DFT results

a-Mg0.7Si0.3O0.95N0.24 deposited on InAlAs2 by r²SCAN (remark: a learned potential made the glass; this method failed its lab check) -> gate dielectric density 2.810 g/cm3, insulator ε_∞ 2.908
a-B0.7Hf0.3O1.65 deposited on 4H-SiC by r²SCAN (remark: a learned potential made the glass) -> gate dielectric density 4.032 g/cm3, insulator ε_∞ 2.615
amorphous La0.9Sc0.1O1.5 on Si by r²SCAN (remark: a learned potential made the glass; this method failed its lab check) -> gate dielectric density 5.785 g/cm3, insulator ε_∞ 4.140
amorphous Ga0.9Ge0.1O1.55 on Si by r²SCAN (remark: a learned potential made the glass; this method failed its lab check) -> gate dielectric density 4.812 g/cm3, insulator ε_∞ 3.270
a-Ga2Ti2O7 deposited on ML WS2 by r²SCAN (remark: a learned potential made the glass; this method failed its lab check) -> gate dielectric density 3.992 g/cm3, insulator ε_∞ 3.950
a-Ho2O3 deposited on InP by r²SCAN (remark: a learned potential made the glass; this method failed its lab check) -> gate dielectric density 8.359 g/cm3, insulator ε_∞ 3.783
a-Y0.9Ti0.1O0.94N0.4 deposited on ML WSe2 by r²SCAN (remark: a learned potential made the glass; this method failed its lab check) -> gate dielectric density 4.872 g/cm3, insulator ε_∞ 4.629
amorphous Ca0.8Ti0.2O1.2 on 4H-SiC by r²SCAN (remark: a learned potential made the glass) -> gate dielectric density 2.929 g/cm3, insulator ε_∞ 3.283
a-Si0.6Ca0.4O1.6 deposited on Si3Ge by r²SCAN (remark: a learned potential made the glass; this method failed its lab check) -> gate dielectric density 2.568 g/cm3, insulator ε_∞ 2.460
a-Sc0.8Ti0.2O1.6 deposited on Si by r²SCAN (remark: a learned potential made the glass; this method failed its lab check) -> gate dielectric density 3.594 g/cm3, insulator ε_∞ 4.290
a-TaO2.14N0.24 deposited on GaN by r²SCAN (remark: a learned potential made the glass) -> gate dielectric density 7.272 g/cm3, insulator ε_∞ 4.329
a-Hf0.7Si0.3O1.71N0.19 deposited on 4H-SiC by r²SCAN (remark: a learned potential made the glass) -> gate dielectric density 6.615 g/cm3, insulator ε_∞ 3.489
a-Mg0.6P0.4O1.6 deposited on ML WS2 by r²SCAN (remark: a learned potential made the glass; this method failed its lab check) -> gate dielectric density 2.549 g/cm3, insulator ε_∞ 2.292
a-LaO1.29N0.14 deposited on AlGaAs2 by r²SCAN (remark: a learned potential made the glass; this method failed its lab check) -> gate dielectric density 6.147 g/cm3, insulator ε_∞ 4.568
a-Tm0.6Al0.4O1.5 deposited on GaN by r²SCAN (remark: a learned potential made the glass) -> gate dielectric density 6.974 g/cm3, insulator ε_∞ 3.360
amorphous La2Si2O7 on 3C-SiC by r²SCAN (remark: a learned potential made the glass; this method failed its lab check) -> gate dielectric density 4.480 g/cm3, insulator ε_∞ 3.163
amorphous Be0.8Y0.2O1.1 on GaAs by r²SCAN (remark: a learned potential made the glass; this method failed its lab check) -> gate dielectric density 3.350 g/cm3, insulator ε_∞ 3.022
a-La0.7Si0.3O1.41N0.16 deposited on GaN by r²SCAN (remark: a learned potential made the glass) -> gate dielectric density 5.314 g/cm3, insulator ε_∞ 3.799
a-La0.6Sc0.4O1.5 deposited on SiGe by r²SCAN (remark: a learned potential made the glass; this method failed its lab check) -> gate dielectric density 5.268 g/cm3, insulator ε_∞ 4.148
amorphous Ca0.8La0.2O0.94N0.1 on monolayer MoS2 by r²SCAN (remark: a learned potential made the glass; this method failed its lab check) -> gate dielectric density 3.583 g/cm3, insulator ε_∞ 4.073
a-Sc0.6Sn0.4O1.7 deposited on 4H-SiC by r²SCAN (remark: a learned potential made the glass) -> gate dielectric density 4.615 g/cm3, insulator ε_∞ 3.820
a-Hf0.6P0.4O2.2 deposited on GaN by r²SCAN (remark: a learned potential made the glass) -> gate dielectric density 5.440 g/cm3, insulator ε_∞ 2.967
a-Sn0.7La0.3O1.85 deposited on 4H-SiC by r²SCAN (remark: a learned potential made the glass) -> gate dielectric density 6.226 g/cm3, insulator ε_∞ 3.986
a-Ga0.7P0.3O1.8 deposited on Si by r²SCAN (remark: a learned potential made the glass; this method failed its lab check) -> gate dielectric density 3.506 g/cm3, insulator ε_∞ 2.563